rev-vdW-DF2 run on CH3OH* dissociation to CH3O* + H* on F/Ir(111) with 13.6 F atoms/nm², in-plane cell area 1.03 nm² finished: O-H bond length in the transition state (breaking bond) = 1.45 Å, imaginary frequency of the transition state (magnitude, rigid slab) = 1193 1/cm, net Bader charge of the adsorbate at the transition state = 0.13 e, ZPVE correction to the forward barrier height = -0.21 eV
optB88-vdW//rev-vdW-DF2 run on reaction 3 Rh(Me-amd)(CO)2(g) + 4 SiH3CH3(g) → Rh3Si4(s) + 3 HMe-amd(g) + 2 C2H4(g) + 6 CO(g) + 13/2 H2(g), HMe-amd: N,N'-dimethylacetamidine, Me-amd: N,N'-dimethylacetamidinate (remark: this method missed its lab check, putting depositions too far uphill) finished: E_elec(products) − E_elec(reactants) = 1.35 eV, Gibbs free energy change at 200 °C for gaseous reactants and products each at 1 bar = -5.27 eV, Gibbs free energy change at 300 °C for gaseous reactants and products each at 1 bar = -6.51 eV, Gibbs free energy change at 400 °C for gaseous reactants and products each at 1 bar = -7.76 eV